[SevenNet-0 (machine-learned potential)] TaMn4Rh in F-43m, V substituting for Mn, 1 in 16: energy of substitution = -0.1 eV
[DFT (PBEsol)] GePtRh in No. 216: density of electronic states g(E) within roughly 0.4 eV on either side of the Fermi level = 0.377 states/eV per atom
[HSE06 hybrid DFT] Hg3Zn3Se2Te4 in Cm, neutral Se vacancy (site 1 of 2), 36-atom cell, from the pure elements (remark: doubtful: it includes the strain energy of another functional's geometry): defect formation energy = 1.9 eV
[DFT (PBEsol)] Ba4O9Ta2 in No. 176, Sn_Ta defect, 1 out of 4: total magnetization of the cell = 0.999 μB, largest single-site spin moment (m_max) = 0.177 μB
[HSE12s] Mo3S2Se8W2 in No. 8, 2D form, 1L: electron effective mass m* = 0.40 m_e
[HISS] Gd2Nb2O7P in No. 1, closely spaced impurity pair (remark: doubtful: it includes the strain energy of another functional's geometry): energy change ΔE on forming the pair from isolated defects = -3.907 eV
[r2SCAN+SOC] V2W in No. 194: density of electronic states g(E) within roughly 0.4 eV on either side of the Fermi level = 0.730 states/eV per atom
[DFT (PBEsol)] GePtTe in No. 198: formation energy = -0.5 eV/atom
[LAK] NbN in I41md, (110) surface, 7.1 Å film: electron affinity χ = 2.6 eV
[r2SCAN+D3(BJ)-ATM+SOC] AgAu4CaMg in No. 119: formation energy = -0.5 eV/atom
[MACE-MPA-0 (machine-learned potential)] BaInP in P4/nmm, neutral In vacancy, 24-atom cell, from the pure elements: defect formation energy = 1.5 eV
[r2SCAN meta-GGA] CoFe2Ni in No. 160, (11-20) surface, 6.2 Å thick layer: magnetic moment = 2.1 μB/atom
[MACE-MPA-0 (machine-learned potential)] Ba2O5Sc2 in No. 55, P_O defect (site 2 of 3), 1 out of 20: energy of substitution = 6.2 eV
[PBEsol+D3(BJ)] Ag3Cs3P2 in No. 166: hole effective mass (harmonic mean over directions) = 1.000 m_e
[rev-vdW-DF2] Mg5Rh6Sn in No. 65, (010) surface, 19.7 Å thick layer: calculated E_gap = 0.0 eV
[WC] Cs2PbS4Zn2 in No. 12: calculated max. energy gap near EF = 1.542 eV, calculated ε(lowest unoccupied) − ε(highest occupied) = 1.542 eV
[HSE06 hybrid DFT] CuAg2Sn3Sb3 in R3 (remark: doubtful: it includes the strain energy of another functional's geometry): mixing enthalpy with respect to P3m1 CuSnSb and P3m1 AgSnSb = 18.6 meV atom⁻¹
[r2SCAN-L] Nb2C (diniobium carbide) in No. 164, Al_Nb defect, 1 out of 18: density of electronic states g(E) within roughly 0.4 eV on either side of the Fermi level = 0.463 states/eV per atom
[HSE06 hybrid DFT] orthorhombic copper germanium selenide, As_Se defect (next to 3 Cu and 1 Ge), 1 out of 15: density of electronic states g(E) within roughly 0.4 eV on either side of the Fermi level = 0.145 states/eV per atom
[HISS] Ge3Te4 in No. 166, Sn_Ge defect (site 1 of 2), 1 out of 12: density of electronic states g(E) within roughly 0.4 eV on either side of the Fermi level = 0.451 states/eV per atom
[r2SCAN meta-GGA] C6HfTa5 in No. 12, Ti_Ta defect (site 3 of 3), 1 out of 15: unit-cell parameter a = 5.494 Å, length of lattice vector b = 9.501 Å, length of lattice vector c = 5.489 Å, average nearest-neighbor distance at the 6-coordinate dopant site = 2.221 Å, relative change in volume per atom = -0.386 %
[r2SCAN meta-GGA] CrSi2 in Fddd: unit-cell parameter a = 4.350 Å, length of lattice vector b = 7.592 Å, length of lattice vector c = 8.413 Å, mass per unit volume = 5.173 g/cm^3, average nearest-neighbour interatomic distance = 2.449 Å, shortest interatomic distance = 2.449 Å; vs observed: CrSi2 (C40, P6222): density 5 g/cm³ (pycnometry)
[DFT (PBEsol)] Al3GaPSb3 in No. 160, (11-20) surface, 4.2 Å thick layer: surface energy per unit area = 0.5 J/m^2
[r2SCAN meta-GGA] Zr2VN2 in C2/m, (001) surface, 11.0 Å film (remark: doubtful: differences from other cells or methods may come from unequal k-meshes, smearings or other settings): largest single-site spin moment (m_max) = 1.730 μB
[r2SCAN+D3(BJ)] F8Ge2V in No. 12, Va_F^0 defect (next to 1 Ge and 1 V), calculated in a cell of 33 atoms: total magnetization of the cell = 4 μB, largest single-site spin moment (m_max) = 1.463 μB
[DFT (PBEsol)] Ge5Si6Sn in No. 1: formation energy = 0.2 eV/atom
[r2SCAN meta-GGA] HgMgSTe3Zn2 in No. 38: hole effective mass (harmonic mean over directions) = 0.192 m_e, Hill-averaged shear modulus GH = 18.79 GPa, VRH Young's modulus = 49.75 GPa, frequency of the highest optical mode at Γ in the computed cell = 304.3 cm-1, mixing enthalpy with respect to Amm2 MgZn3STe3 and Amm2 MgHg3STe3 = -14.53 meV atom⁻¹, Hill-averaged Poisson ratio = 0.324
[DFT (PBEsol)] CaZnGe in P-6m2, (11-20) surface, 8.4 Å film: WF = 3.6 eV
[HSE06 hybrid DFT] Al5Pd6 in No. 12: density of electronic states g(E) within roughly 0.4 eV on either side of the Fermi level = 0.301 states/eV per atom
[HSE06 hybrid DFT] Cu2InAlSe4 in I-42m, (100) surface, 14.2 Å film: calculated Eg (direct) = 1.335 eV
[r2SCAN meta-GGA] Ge4N8SiSn in No. 216, Si_Ge^0 defect, calculated in a cell of 28 atoms: mean outward relaxation of the nearest neighbours around the defect = -0.067 Å, maximum host-atom displacement = 0.078 Å
[DFT-LDA] TiNbGe in I4/mmm: density of electronic states g(E) within roughly 0.2 eV on either side of the Fermi level = 0.561 states/eV per atom